DFT results

When an O atom (bonded to 1 In and 2 Ga; 3.19 Å from the defect) at interstitial H (charge -1; as a hydroxyl; nearest metals Zn at 2.5 Å, In at 2.7 Å, In at 2.7 Å, Ga at 2.9 Å and Ga at 3.6 Å) in amorphous InGaZnO4 of low density (4.75 g/cm³) is calculated with r²SCAN (remark: such values missed their lab check; a learned potential made the glass; it may ionize in a larger cell; metals trap two of the electrons, and in HSE06 such forms are almost never as stable as charge +1), the quadrupole coupling C_Q of ¹⁷O is 4.20 MHz and the field-gradient asymmetry η is 0.67.